Calculated properties

According to DFT-r2SCAN, Cr2Rh3Pt3 (No. 47) has a plasma frequency of 5.23 eV, a rms Fermi velocity of 3.87 ×10⁵ m/s, a resistivity times mean free path of 7.59 ×10⁻¹⁶ Ω m², a lowest plasma frequency of 4.65 eV, a highest plasma frequency of 5.54 eV and a resistivity times mean free path along best axis of 6.88 ×10⁻¹⁶ Ω m².
According to DFT-r2SCAN, NiCu4Au (No. 12) has a colour CIELAB (L*) of 84, a colour CIELAB (a*) of 0.00, a colour CIELAB (b*) of 6 and a colour CIELAB (C*) of 6.